r2SCAN-D4//ωB97X-D3(BJ) gives the gas-phase oxidative addition Ru(dmbd)(CO)2 + SiH2Cl2 → Ru(SiH2Cl)(dmbd)Cl(CO)2 (dmbd: 2,3-dimethylbutadiene) (remark: the same calculation in ωB97M-V missed its lab check on transition metals' reaction enthalpies) a reaction enthalpy at 298 K of -63.5 kJ/mol.